Calculations on cesium trichlorochromate(II) (CsCrCl<sub>3</sub>) [Pm-3m, No. 221] with DFT-PBE yield a formation enthalpy of -1.4 eV per atom.